1. bare TiN(100) slab, MoOF4 adsorbed on a full inhibitor layer of aniline (bound by aniline → C6H6N* + ½ H2; 4.5 per nm²), in-plane cell area 1.78 nm²: r2SCAN+rVV10 (remark: the adsorbed precursor is ionized, so this holds only at about one per cell) smallest separation between an Mo atom of the molecule and an H atom of an inhibitor 2.99 angstrom, height of the precursor Mo atom above the topmost heavy atom of the undisturbed layer 2.9 angstrom, Bader charge of the adsorbate -0.52 e
2. clean (110) facet of W, MoOCl4 adsorbed on a full inhibitor layer of butylphosphonic acid (bound by BuPO3H2 → PC4H10O3* + ½ H2; 5.4 per nm²), less one molecule per cell,, in-plane cell area 1.48 nm²: r2SCAN+rVV10 (remark: the adsorbed precursor is ionized, so this holds only at about one per cell; the reference layer relaxed to a lower form) smallest separation between an Mo atom of the molecule and an H atom of an inhibitor 3.00 angstrom, height of the precursor Mo atom above the topmost heavy atom of the undisturbed layer 0.1 angstrom, Bader charge of the adsorbate -0.91 e